Calculated properties

Task: estimate the DFT-PBEsol result for CaLiBi (P4/nmm).
Answer: Debye temperature Θ_D from the average sound velocity 237.1 K

Q: What does DFT-PBEsol give for Cd2Zn3Se3Te2 (R3m)?
A: The mean atomic volume is 26.9 Å^3/atom.